Simulation summary

With HSE, we obtain for Mo<sub>3</sub>W<sub>5</sub> [R32] (remark: doubtful: it includes the strain energy of another functional's geometry) a formation energy from the elements of 0.12 eV per atom. With MACE-MPA-0 (machine-learned potential), we obtain for AgCoRu<sub>2</sub> [P3m1] a bulk modulus K of 187 GPa. With HSE, we obtain for a (100)-oriented surface of SrRbCl2Br [P4/mbm] (7.6 Å thick) an electron affinity of 1.78 eV. Calculations on a neutral Ni vacancy defect (Vac<sub>Ni</sub>) (site 2 of 2) in Ni<sub>2</sub>PtFe [I4/mmm] (48-atom cell) with r²SCAN yield an avg. 1NN radial relaxation around the defect (+ outward, − inward) of -0.020 Å and a largest displacement of a host atom of 0.055 Å. Calculations on a Ru substitutional on Ta (Ru<sub>Ta</sub>) in beta-TaLi<sub>3</sub>O<sub>4</sub> (1 in 4) with r2SCAN+D3(BJ)-ATM yield a substitution energy of 7.33 eV. Calculations on RuCoW<sub>8</sub>Ta<sub>10</sub> [I4/mmm] with r²SCAN yield a mean density of states in a window of roughly ±0.4 eV centred on E<sub>F</sub> of 0.630 states/eV per atom and a mixing energy relative to Ta<sub>5</sub>W<sub>4</sub>Ru and Ta<sub>5</sub>W<sub>4</sub>Co in the P4/mmm structure of 7.497 meV per atom. Calculations on a Ge substitutional on As (Ge<sub>As</sub>) (site 1 of 2) in Y<sub>8</sub>SiAs<sub>4</sub>S<sub>3</sub> [R-3m] (1 in 8) with r2SCAN+D3(BJ) yield a substitution energy of 1.54 eV. With rSCAN, we obtain for Na<sub>2</sub>KH<sub>3</sub>Cl<sub>6</sub> [C2/m] (remark: doubtful: it includes the strain energy of another functional's geometry) a mixing energy relative to KHCl<sub>2</sub> and NaHCl<sub>2</sub> in the R-3m structure of 4.077 meV per atom. With GGA-PBEsol, we obtain for the (100) surface plane of WV<sub>2</sub>Si<sub>2</sub> [P4/mbm] (12.9 Å film) a surface energy of 2.61 J/m2. With r2SCAN+D3(BJ), we obtain for MgCa<sub>2</sub>TeS<sub>2</sub> [Immm] (remark: doubtful: the cell and its end members may not have kept one structure) a mixing energy relative to Ca<sub>2</sub>MgS<sub>3</sub> and Ca<sub>2</sub>MgTe<sub>3</sub> in the Immm structure of 66.88 meV per atom. Calculations on the (001) surface of NbZnGa [P4/nmm] (13.6 Å film) with GGA-PBEsol yield a vacuum work function of 4.32 eV. With GGA-PBEsol, we obtain for Pt<sub>14</sub>FeTi [P4/mmm] a mean density of states in a window of roughly ±0.4 eV centred on E<sub>F</sub> of 1.060 states/eV per atom, a spin polarization ratio near the Fermi energy of -1.86 % and a maximum local spin moment of 3.235 μB. Calculations on a Sn substitutional on In (Sn<sub>In</sub>) (next to 2 As and 2 P) in In<sub>5</sub>P<sub>2</sub>As<sub>2</sub>Sb [Cm] (1 in 15) with MACE-MPA-0 (machine-learned potential) yield a substitution energy of 0.81 eV. With HISS, we obtain for a neutral Co antisite on the Ni site (Co<sub>Ni</sub>) (10-fold site) in Ni<sub>8</sub>Co<sub>4</sub>Y [C2/m] (26-atom cell) a mean density of states in a window of roughly ±0.4 eV centred on E<sub>F</sub> of 0.196 states/eV per atom, a spin polarization ratio near the Fermi energy of 9.71 %, a total spin magnetic moment of the cell of 28.48 μB and a maximum local spin moment of 2.150 μB. With GGA-PBEsol, we obtain for In<sub>4</sub>GeS<sub>3</sub> [Pmmn] (remark: without LO-TO splitting) a maximum zone-center phonon frequency (no LO-TO splitting) of 257 cm-1. Calculations on a Mg substitutional on Bi (Mg<sub>Bi</sub>) in Bi<sub>2</sub>CaO<sub>4</sub> [C2/m] (1 in 8) with SCAN0 yield a calculated energy separation between the highest filled and lowest empty states of 0.000 eV, a total spin magnetic moment of the cell of 1 μB and a maximum local spin moment of 0.218 μB. Calculations on the (100) surface plane of Al<sub>5</sub>NP<sub>3</sub>As [Imm2] (3.8 Å film) with rMS-RPBEl yield an electron affinity of 3.75 eV. Calculations on a neutral Zr vacancy defect (Vac<sub>Zr</sub>) in AlZr<sub>2</sub>Sc [P4/mmm] (32-atom cell, from the pure elements) with HSE (remark: doubtful: it includes the strain energy of another functional's geometry) yield an E<sub>f</sub> of 1.78 eV. With TM, we obtain for a neutral Te vacancy defect (Vac<sub>Te</sub>) (site 3 of 3) in AuPd<sub>3</sub>Te<sub>8</sub> [C2/m] (36-atom cell) a mean density of states in a window of roughly ±0.4 eV centred on E<sub>F</sub> of 0.503 states/eV per atom. With HSE, we obtain for SnRhLu [P-62m] a calculated bandgap of 0.00 eV. With HSE, we obtain for Hg2Cd3S3Te2 [Cm] a calculated bandgap of 0.00 eV. Calculations on Ca<sub>4</sub>N<sub>2</sub>ClI [R-3m] with SOGGA yield a calculated E<sub>g</sub>^dir of 2.343 eV. With GGA-PBEsol, we obtain for the (110) surface plane of ZnIr<sub>2</sub>Cr [P4/mmm] (9.6 Å film) a calculated bandgap of 0.00 eV. Calculations on Al<sub>5</sub>Mo [P6<sub>3</sub>22] with mBEEF yield a mean density of states in a window of roughly ±0.4 eV centred on E<sub>F</sub> of 0.191 states/eV per atom. With GGA-PBEsol, we obtain for Ga<sub>3</sub>AlHg<sub>2</sub>Se<sub>4</sub>Te<sub>4</sub> [C2] a hole effective mass m<sub>h</sub>* harmonically averaged over directions of 0.183 mₑ and a mixing energy relative to HgGa<sub>2</sub>Se<sub>2</sub>Te<sub>2</sub> and HgAl<sub>2</sub>Se<sub>2</sub>Te<sub>2</sub> in the C2 structure of 1.110 meV per atom. With HSE, we obtain for the (001) surface of CaCu4P2 [P42/mnm] (3.7 Å film) a calculated E<sub>g</sub>^dir of 1.269 eV. Calculations on the (001) surface plane of La<sub>4</sub>CaN<sub>4</sub> [I4/m] (7.9 Å film) with r²SCAN yield a mean nearest-neighbor separation of 2.428 Å, a z<sub>max</sub> − z<sub>min</sub> of the slab's atomic positions of 5.311 Å and a smallest interatomic separation of 2.352 Å. Calculations on the (010) surface of MgCoGa2 [P21/c] (7.1 Å film) with LDA yield a vacuum work function of 4.66 eV. Calculations on a neutral Ga vacancy defect (Vac<sub>Ga</sub>) (site 1 of 6) in Ga<sub>6</sub>N<sub>4</sub>PAs [P3m1] (36-atom cell) with HSE (remark: doubtful: the moment doesn't fit the electron count, so bands are partly filled on this k-mesh) yield a calculated energy separation between the highest filled and lowest empty states of 0.000 eV, a total spin magnetic moment of the cell of 2 μB and a maximum local spin moment of 0.382 μB. Calculations on Al2SiTe [I-42d] with mBEEF yield a calculated E<sub>g</sub>^dir of 1.479 eV. With r2SCAN+rVV10, we obtain for W substituting for Ti (site 1 of 4) in Ti8CN4 [P-4m2] (1 in 16) a substitution energy of 1.88 eV. With PET-OMat-S (machine-learned potential), we obtain for Ga<sub>4</sub>InAs<sub>4</sub>Sb [Cm] a formation energy from the elements of -0.26 eV per atom.